First-principles data

crystal & space group & system & functional & surface energy per unit area [J/m^2] \\
\hline
Hf2ZrTi2Os5Ir5Al5 & C2 & (10-1) surface & r²SCAN & 2.9 \\
hexagonal BaPt5 & P6/mmm & (30-31) surface & r²SCAN & 1.5 \\